DFT results

Formula & Space group & Case & Method & Result \\
\hline
tetragonal ordered Ag3OCl0.5I0.5 & #123 & on the lattice of Na6O2ClI & DFT (PBE) & average nearest-neighbour interatomic distance 2.486 Å; average distance from the Ag site to its 2 nearest neighbors 2.324 Å \\
Cu3Bi3Sn2 & P4mm & on the lattice of Cu3In3Sn2 & DFT (r2SCAN) & average nearest-neighbour interatomic distance 2.849 Å; average distance from the Bi site to its first coordination shell 3.165 Å \\
Sn5SiGe6 & P31m & +1.5% shear strain between [1-100] and [11-20] & DFT (r2SCAN) & average nearest-neighbour interatomic distance 2.543 Å; distance from germanium to the closest atom in its first coordination shell 2.418 Å; distance from Ge to its farthest first-shell neighbor 2.684 Å \\
trigonal ordered In0.5Al0.5N & #156 & on the lattice of ScAlN2 & DFT (PBEsol) & average nearest-neighbour interatomic distance 1.931 Å; average distance from the In site to its 4 nearest neighbors 2.073 Å \\
Ca2AuAgSb4 & P-4m2 & on the lattice of La2AuAgSb4 & DFT (PBEsol) & average nearest-neighbour interatomic distance 2.998 Å; average distance from the Ca site to its 12 nearest neighbors 3.358 Å \\
orthorhombic TaVW2 & #47 & on the lattice of TaTiW2 & DFT (r2SCAN) & average nearest-neighbour interatomic distance 2.762 Å; average distance from the V site to its 8 nearest neighbors 2.775 Å \\
MnBi2Te4 & - & two-dimensional (2D) nanosheet, +3% biaxial strain in its plane & DFT (PBE) & average nearest-neighbour interatomic distance 3.034 Å; thickness excluding van der Waals radii 10.56 Å; distance from manganese to the closest atom in its first coordination shell 2.976 Å; distance from Mn to its farthest first-shell neighbor 2.976 Å \\
orthorhombic Ti2TaAl3 & #47 & +3% biaxial strain in the (100) plane, other dimensions held & DFT (PBEsol) & average nearest-neighbour interatomic distance 2.810 Å; distance from tantalum to the closest atom in its first coordination shell 2.810 Å; distance from Ta to its farthest first-shell neighbor 2.897 Å \\
RuCo & C2/m & +2.25% uniaxial strain along [010], other dimensions held & DFT (PBE) & average nearest-neighbour interatomic distance 2.547 Å; distance from cobalt to the closest atom in its first coordination shell 2.528 Å; distance from Co to its farthest first-shell neighbor 2.707 Å \\
ordered In0.5Ga0.5S & - & two-dimensional (2D) nanosheet, on the lattice of InGaSe2 & DFT (PBEsol) & average nearest-neighbour interatomic distance 2.473 Å; thickness excluding van der Waals radii 4.749 Å; average distance from the S site to its 3 nearest neighbors 2.473 Å \\
IrPt2TiSi4 & Pm & on the lattice of IrPt2NiSi4 & DFT (PBE) & average nearest-neighbour interatomic distance 2.418 Å; average distance from the Ti site to its 10 nearest neighbors 2.649 Å \\
rhombohedral AgGaSSe & #160 & on the lattice of InGaSSe & PBE+D3(BJ) & average nearest-neighbour interatomic distance 2.475 Å; average distance from the Ag site to its 4 nearest neighbors 2.537 Å \\
orthorhombic ordered In0.5Ga0.5P0.75Sb0.25 & #38 & on the lattice of In2Ga2As3Sb & DFT (PBE) & average nearest-neighbour interatomic distance 2.569 Å; average distance from the P site to its 4 nearest neighbors 2.604 Å \\
orthorhombic ZnGeN2 & - & +1% biaxial strain in the (001) plane, other dimensions held & DFT (PBE) & average nearest-neighbour interatomic distance 1.937 Å; distance from nitrogen to the closest atom in its first coordination shell 1.891 Å; distance from N to its farthest first-shell neighbor 2.087 Å \\
AlInSeTe2 & - & two-dimensional (2D) nanosheet, on the lattice of SbInSeTe2 & DFT (PBEsol) & average nearest-neighbour interatomic distance 2.808 Å; thickness excluding van der Waals radii 6.293 Å; average distance from the Al site to its 6 nearest neighbors 2.812 Å \\
PbS & - & two-dimensional (2D) nanosheet & DFT (PBEsol) & average nearest-neighbour interatomic distance 2.659 Å; thickness excluding van der Waals radii 2.802 Å; length of lattice vector a 4.165 Å; average distance from the S site to its 5 nearest neighbors 2.891 Å \\